Simulation summary

Compound, Space group, Theory, Result
SrSn3S4, No. 166, SevenNet-0 (machine-learned potential), lowest zone-center optical phonon frequency (negative if imaginary) -88.96 cm^-1
TeICl, P1, r²SCAN+D3(BJ), mass density 4.533 g/cm3; average distance from each atom to its closest neighbor 2.656 Å; unit-cell parameter a 4.178 Å; unit-cell edge length c 7.619 Å; d_avg (Te site to first-shell neighbours) 2.733 Å